Computed values

| Formula | System | Functional | Remark | Reaction energy (from the separated reactants to the adsorbed products) [eV] |
|---|---|---|---|---|
| clean Ru(0001) surface | reaction Hf(MeCp)2Me2 → Hf(MeCp)Me2* + MeCp* (Hf(MeCp)2Me2 = dimethylbis(methylcyclopentadienyl)hafnium) at a full inhibitor layer of aniline (bound by aniline → C6H6N* + ½ H2; 1.9 per nm²), simulation cell cross-section 1.57 nm² | optB88-vdW//r²SCAN+rVV10 | not checked against measurements; other bonds change too | 0.31 |